First-principles data

Task: estimate the HSE06 result for a chlorine substitutional (ClC) in C (Fd-3m, cubic) (charge -1, spin 1, about C2v symmetry, nucleus: C with 4 C at 1.53 to 1.54 Å, 3.72 Å from the atom with the most spin, mean of 4 alike).
Answer: smallest-magnitude principal component of the carbon-13 HFC tensor 7.04 MHz, principal ¹³C hyperfine coupling constant of intermediate magnitude 7.16 MHz, ¹³C hyperfine principal value A_zz (largest in magnitude) 8.87 MHz and core polarisation term of the ¹³C isotropic HFCC -0.35 MHz

Task: estimate the HSE06 result for the nitrogen-fluorine pair (NC–FC) in 4H-CSi (P6_3mc, hexagonal) (4H polytype, charge -1, spin 1/2, on the hexagonal site of C and the quasi-cubic site of C, about C1 symmetry, nucleus: C with 4 Si at 1.88 to 1.93 Å, 1.93 Å from the atom with the most spin).
Answer: smallest-magnitude principal component of the carbon-13 HFC tensor 22.8 MHz, principal ¹³C hyperfine coupling constant of intermediate magnitude 23.0 MHz, ¹³C hyperfine principal value A_zz (largest in magnitude) 31.4 MHz and core polarisation term of the ¹³C isotropic HFCC -1.94 MHz